Calculated properties

Formula & Space group & Theory & Volume per atom [Å³/atom] \\
\hline
Ba2Mg4Mn2Rh3Pd4 & R-3m & r2SCAN+rVV10 & 20.4 \\